Simulation summary

Within ωB97M-V//ωB97X-D3(BJ), gaseous NbO2 (name: niobium dioxide) is found to have an AIE of 7.75 eV.

Within ωB97M-V//ωB97X-D3(BJ), gaseous CF3CF2CO (remark: not checked against measurements) is found to have an AIE of 8.50 eV.

gaseous RuO3 (name: ruthenium trioxide) was studied in PBE0-D3(BJ)//ωB97X-D3(BJ) (remark: not checked against measurements; the double hybrid and the other functionals disagree), where its AIE equals 10.86 eV and its first VDE of the corresponding monoanion equals 3.30 eV.

Within PBE0-D3(BJ)//ωB97X-D3(BJ), gaseous P(iPr)Cl2 (name: dichloro(isopropyl)phosphine) (remark: not checked against measurements) is found to have an AIE of 8.59 eV, an electron affinity E(optimized neutral) − E(optimized anion) of 1.00 eV and a first VDE of the corresponding monoanion of 3.11 eV.

gaseous BF2(NH3) (name: amminedifluoroboron) was studied in CCSD(T)//ωB97X-D3(BJ) (remark: not checked against measurements; a structure keeps a stray imaginary mode), where its AIE equals 5.32 eV.

Within CCSD(T)//ωB97X-D3(BJ), gaseous CH2SH (name: sulfanylmethyl radical) is found to have an AIE of 7.51 eV and an electron affinity E(optimized neutral) − E(optimized anion) of 0.55 eV.

gaseous CF3CH(CF2)OH was studied in ωB97M-V//ωB97X-D3(BJ) (remark: not checked against measurements), where its AIE equals 8.23 eV.

Within ωB97M-V//ωB97X-D3(BJ), gaseous AlCl(hfac) (name: chloro(hexafluoroacetylacetonato)aluminium) (remark: not checked against measurements) is found to have an AIE of 7.31 eV.

Within PBE0-D3(BJ)//ωB97X-D3(BJ), gaseous BFCl (name: chlorofluoroboron) is found to have an AIE of 7.97 eV.

gaseous SiF2(acac) (name: (acetylacetonato)difluorosilicon) was studied in ωB97M-V//ωB97X-D3(BJ) (remark: not checked against measurements), where its AIE equals 6.21 eV.

Within B2GP-PLYP-D3(BJ)//ωB97X-D3(BJ), gaseous PtF6 (name: platinum hexafluoride) (remark: not checked against measurements) is found to have an AIE of 13.23 eV, an EA_vert of 6.48 eV, an electron affinity E(optimized neutral) − E(optimized anion) of 6.70 eV and a first VDE of the corresponding monoanion of 6.82 eV.

Within r2SCAN-D4//ωB97X-D3(BJ), gaseous IMe (name: 1,3-dimethylimidazol-2-ylidene) is found to have an AIE of 7.52 eV.